{"compound": "SrScPt2In", "space_group": "I-4m2", "system": "Nb incorporated on the Sc sublattice, on 1 of 5 sublattice sites", "method": "PBEsol", "density of states N(E) averaged over approximately EF ± 0.4 eV [states/eV per atom]": 0.692}
{"compound": "Cs2CuAuBr6", "space_group": "I4/mmm", "system": "(100) surface plane, 15.1 Å thin film", "method": "r2SCAN", "ionization potential (IP) [eV]": 6.01}
{"compound": "Zr4TaS10", "space_group": "C2/m", "method": "LDA", "theoretical electronic band gap [eV]": 0.00}
{"compound": "Ni5GeSi", "space_group": "P4/mmm", "system": "Ga incorporated on the Ge sublattice, on 1 of 4 sublattice sites", "method": "MACE-MPA-0 (machine-learned potential)", "substitutional energy [eV]": -0.11}
{"compound": "W2MnB2", "space_group": "P4/mbm", "system": "neutral interstitial B, simulation box of 30 atoms", "method": "r2SCAN", "remark": "not the ground state", "density of states N(E) averaged over approximately EF ± 0.4 eV [states/eV per atom]": 0.382, "spin polarization ratio near the Fermi energy [%]": -8.53, "cell spin magnetic moment [μ_B]": 13.48, "highest spin magnetic moment among all atomic sites [μ_B]": 2.486}
{"compound": "Hg2GeSiP4", "space_group": "I-4", "system": "Te substituting for P, 1 in 20", "method": "r2SCAN", "a [Å]": 5.738, "unit-cell parameter c [Å]": 10.87, "average distance from the dopant site to its 4 nearest neighbors [Å]": 2.776, "lattice volume change on a per-atom basis [%]": 2.790}
{"compound": "CsVP2S7", "space_group": "C2", "system": "neutral S vacancy (site 2 of 4), pure-element reservoirs, 33-atom supercell", "method": "PBEsol", "formation energy [eV]": 1.08}
{"compound": "MoReS4", "system": "sheet", "method": "HSE06", "ionization potential (IP) [eV]": 5.25}
{"compound": "ordered Rb0.5K0.5AgTe", "space_group": "P-3m1", "system": "Co incorporated on the Ag sublattice, on 1 of 8 sublattice sites", "method": "r2SCAN", "a [Å]": 4.770, "unit-cell parameter c [Å]": 10.02, "average distance from the dopant site to its 3 nearest neighbors [Å]": 2.642, "lattice volume change on a per-atom basis [%]": -0.706}
{"compound": "Fe2Co2PtNi", "space_group": "P-3m1", "system": "(10-10) surface, 3.5 Å film", "method": "PBEsol+SOC", "vacuum work function [eV]": 4.28}
{"compound": "RhCo5Ni", "space_group": "R3m", "method": "PET-OMat-S (machine-learned potential)", "V/N [Å3/atom]": 11.4}
{"compound": "AgAsO3", "space_group": "C2/m", "method": "HISS", "theoretical electronic band gap [eV]": 2.69}
{"compound": "Mg4Zn3NiO8", "space_group": "P3m1", "method": "PBEsol", "formation enthalpy [eV per atom]": -1.91}
{"compound": "MgMo4Ir5", "space_group": "P4/mmm", "system": "(110) surface, 7.8 Å film", "method": "HISS", "remark": "doubtful", "density of states N(E) averaged over approximately EF ± 0.2 eV [states/eV per atom]": 0.610}
{"compound": "WMoIrAg", "space_group": "Pmm2", "system": "neutral Mo-on-W antisite (next to 6 Ag, 2 Ir and 4 W), 32-atom cell, from the pure elements", "method": "HSE06", "remark": "doubtful: it includes the strain energy of another functional's geometry", "formation energy [eV]": -0.29}
{"compound": "FrZnI3", "space_group": "Cmc21", "system": "(010) surface, 14.7 Å film", "method": "mBEEF", "ionization potential (IP) [eV]": 6.40}